Calculated properties

* LaY2Ga6 (P-31m, #162): MGGAC D(E) averaged from about 0.4 eV below to about 0.4 eV above E_F 0.385 states/eV per atom
* chalcopyrite AgInSe2, Hg substituting for In (HgIn), substituted fraction x = 1/10: HSE06 substitution energy E_sub 2.05 eV
* (10-10) Hf2VN3 surface (P-3m1, #164), t_film = 8.1 Å: r2SCAN+SOC (remark: doubtful) D(E) averaged from about 0.2 eV below to about 0.2 eV above E_F 0.448 states/eV per atom
* Ra2ZrSnO6 (Fm-3m), K substituting for Ra, 1 in 8: LDA (remark: doubtful: it includes the strain energy of another functional's geometry) substitution energy E_sub 4.20 eV
* GaBN2 (Amm2, #38): RPA@r2SCAN (remark: doubtful: the cell and its end members may not have kept one structure) enthalpy of mixing ΔH_mix from the P-6m2 end members BN and GaN 191.1 meV atom⁻¹
* ThSe (Pm-3m), (110) surface, 20.4 Å film: HSEsol (remark: doubtful: it includes the strain energy of another functional's geometry) surface energy γ 1.28 J m⁻²
* CaPdBi, (100) film, about 11 Å thick (on the ordered crystal's own axes): LDA calculated energy band gap 0.00 eV
* Y4SnPTe2 (P2/m, #10), neutral missing Sn atom (VSn), 32-atom supercell, elemental reference states: PBEsol defect formation enthalpy ΔH_f 2.15 eV
* HfAuAl (P63/mmc), neutral Au interstitial, 36-atom cell: r²SCAN (remark: doubtful: the cell's symmetry or starting geometry may have kept it from a lower structure) max. displacement of host atoms 0.614 angstrom
* (001) Tl2ZnF4 surface (I4/mmm, #139), t_film = 20.7 Å: LDA ionization energy 6.15 eV
* SnHgS2 (P-1, #2): HSE06 (remark: doubtful: it includes the strain energy of another functional's geometry) E_form -0.23 eV per atom
* Y2RuCoSi2 (P-4m2, #115), neutral interstitial H atom (H_i), simulation box of 24 atoms: WC D(E) averaged from about 0.4 eV below to about 0.4 eV above E_F 0.562 states/eV per atom